Calculated properties

Compound & System & Method & Result \\
\hline
GaN & Mn$_{Ga}$, charge 0, spin 2, about C3v symmetry, nucleus: Ga with 4 N at 1.95 to 1.96 Å, 3.17 Å from the atom with the most spin, mean of 3 alike & r²SCAN on HSE06 geometries & quadrupole coupling eQVzz/h of ⁶⁹Ga 3.78 MHz; net spin on the atom (in its Voronoi cell) 0.003 electrons \\
β-Ga$_{2}$O$_{3}$ & V$_{Ga}$-H$_{i}$ pair, charge -1, spin 1/2, on the Ga site with 4 O at a mean 1.84 Å, about Cs symmetry, nucleus: Ga with 4 O at 1.83 to 1.87 Å, 3.24 Å from the atom with the most spin, mean of 2 alike & HSE06 & quadrupole coupling eQVzz/h of ⁶⁹Ga 15.2 MHz; field-gradient asymmetry η 0.59; net spin on the atom (in its Voronoi cell) -0.001 electrons \\